{"compound": "subsurface interstitial N under the Al-terminated RuAl(100) surface", "system": "the most weakly bound atom of an adsorbed layer of 9.8 N atoms/nm² (7 per cell), with the others left on the surface, most stable site 2.15 to 4.3 Å deep", "method": "RPBE on rescaled rev-vdW-DF2 geometries", "remark": "the same calculation in rev-vdW-DF2 missed its lab check on pure metals", "ΔE relative to on-surface N [eV]": 1.47}
{"compound": "subsurface nitrogen occupying an interstitial position in W(110)", "system": "the most weakly bound atom of an adsorbed layer of 5.3 N atoms/nm² (3 per cell), with the others left on the surface, most stable site up to 2.15 Å deep", "method": "BEEF-vdW on rescaled rev-vdW-DF2 geometries", "remark": "the same calculation in rev-vdW-DF2 missed its lab check on pure metals", "ΔE relative to on-surface N [eV]": 2.03}
{"compound": "N incorporated interstitially just under the mixed Ni–Si termination of NiSi(111)", "system": "axes b < a < c, the most weakly bound atom of an adsorbed layer of 5.2 N atoms/nm² (4 per cell), with the others left on the surface, most stable site up to 2.15 Å deep", "method": "BEEF-vdW on rescaled rev-vdW-DF2 geometries", "remark": "the same calculation in rev-vdW-DF2 missed its lab check on pure metals; the layer reconstructs the surface, and other reconstructions may be lower", "ΔE relative to on-surface N [eV]": 1.67}
{"compound": "interstitial N in the subsurface of Si-terminated tetragonal MoSi2(112)", "system": "the most weakly bound atom of an adsorbed layer of 4.8 N atoms/nm² (4 per cell), with the others left on the surface, most stable site up to 2.15 Å deep", "method": "RPBE on rescaled rev-vdW-DF2 geometries", "remark": "the same calculation in rev-vdW-DF2 missed its lab check on pure metals", "ΔE relative to on-surface N [eV]": 1.69}
{"compound": "subsurface nitrogen occupying an interstitial position in Ir(111)", "system": "the most weakly bound atom of an adsorbed layer of 5.2 N atoms/nm² (3 per cell), with the others left on the surface, most stable site 2.15 to 4.3 Å deep", "method": "BEEF-vdW on rescaled rev-vdW-DF2 geometries", "remark": "the same calculation in rev-vdW-DF2 missed its lab check on pure metals; reference state: metastable, as a structure with two adatoms bonded lies lower", "ΔE relative to on-surface N [eV]": 2.68}
{"compound": "subsurface nitrogen occupying an interstitial position in Rh(111)", "system": "the most weakly bound atom of an adsorbed layer of 10.6 N atoms/nm² (6 per cell), with the others left on the surface, most stable site up to 2.15 Å deep", "method": "rev-vdW-DF2", "remark": "this method missed its lab check on pure metals; reference state: metastable, as a structure with two adatoms bonded lies lower", "ΔE relative to on-surface N [eV]": -0.07}
{"compound": "N incorporated interstitially just under the mixed Al–Sc termination of Al3Sc(111)", "system": "the most weakly bound atom of an adsorbed layer of 4.6 N atoms/nm² (4 per cell), with the others left on the surface, most stable site 2.15 to 4.3 Å deep", "method": "RPBE on rescaled rev-vdW-DF2 geometries", "remark": "the same calculation in rev-vdW-DF2 missed its lab check on pure metals", "ΔE relative to on-surface N [eV]": 0.60}